glassy InGaZnO₄, Zn atom (neighbours O at 1.92, 2.00, 2.01 and 2.02 Å; nearest metal Zn at 2.92 Å; 3.98 Å from the defect) at an O vacancy with one H 2.9 Å away (charge 0; as H on metal; the missing O was bonded to 3 In and 1 Ga; the metals nearest to the vacant site are In at 1.8 Å, In at 2.2 Å, Ga at 2.2 Å, In at 3.4 Å and In at 3.6 Å) by HSE06 on r2SCAN geometries (remark: not checked against measurements; a learned potential made the glass; it may ionize in a larger cell; the isotropic part lacks core polarization; this form is never the stable one in HSE06) → Fermi contact term a_iso for ⁶⁷Zn 13.3 MHz, smallest-magnitude principal component of the zinc-67 hyperfine interaction 12.8 MHz, intermediate-magnitude ⁶⁷Zn A-tensor principal component 12.9 MHz, largest-magnitude principal value of the ⁶⁷Zn hyperfine tensor 14.3 MHz
amorphous In-Ga-Zn-O (In:Ga:Zn = 1:1:4), Zn atom (neighbours O at 1.97, 1.98, 1.99 and 2.01 Å; nearest metal Ga at 2.83 Å; 5.25 Å from the defect) at an O vacancy with one H 2.2 Å away (charge 0; as H on metal; the missing O was bonded to 4 Zn; the metals nearest to the vacant site are Zn at 1.5 Å, Zn at 2.3 Å, Zn at 2.9 Å, Zn at 3.1 Å and Zn at 3.2 Å) by LAK on r2SCAN geometries (remark: not checked against measurements; a learned potential made the glass; it may ionize in a larger cell; the isotropic part lacks core polarization; this form is never the stable one in HSE06) → Fermi contact term a_iso for ⁶⁷Zn 25.7 MHz, smallest-magnitude principal component of the zinc-67 hyperfine interaction 25.1 MHz, intermediate-magnitude ⁶⁷Zn A-tensor principal component 25.2 MHz, largest-magnitude principal value of the ⁶⁷Zn hyperfine tensor 27.0 MHz
amorphous gallium-zinc oxide (1:5 Ga:Zn), Zn atom (neighbours O at 1.95, 2.01, 2.03 and 2.15 Å; nearest metal Zn at 2.73 Å; 5.11 Å from the defect) at an O vacancy holding one H (charge 0; as H on metal; the missing O was bonded to 2 Ga and 1 Zn; nearest metals Ga at 1.7 Å, Zn at 2.0 Å, Ga at 2.9 Å, Zn at 3.0 Å and Zn at 3.3 Å) by LAK on r2SCAN geometries (remark: not checked against measurements; a learned potential made the glass; it may ionize in a larger cell; the isotropic part lacks core polarization; this form is never the stable one in HSE06) → Fermi contact term a_iso for ⁶⁷Zn 14.1 MHz, smallest-magnitude principal component of the zinc-67 hyperfine interaction 13.7 MHz, intermediate-magnitude ⁶⁷Zn A-tensor principal component 13.8 MHz, largest-magnitude principal value of the ⁶⁷Zn hyperfine tensor 14.8 MHz
amorphous In-Ga-Zn oxide (In:Ga:Zn = 2:3:1), Zn atom (neighbours O at 1.96, 1.99, 2.04 and 2.18 Å; nearest metal Ga at 2.85 Å; 5.02 Å from the defect) at an O vacancy (charge +1; the missing O was bonded to 1 In and 2 Ga; nearest metals In at 1.4 Å, Ga at 2.0 Å, Ga at 2.4 Å, In at 3.3 Å and Zn at 3.5 Å) by r²SCAN (remark: not checked against measurements; a learned potential made the glass; the isotropic part lacks core polarization; this form is never the stable one in HSE06) → Fermi contact term a_iso for ⁶⁷Zn 6.8 MHz, smallest-magnitude principal component of the zinc-67 hyperfine interaction 6.4 MHz, intermediate-magnitude ⁶⁷Zn A-tensor principal component 6.5 MHz, largest-magnitude principal value of the ⁶⁷Zn hyperfine tensor 7.6 MHz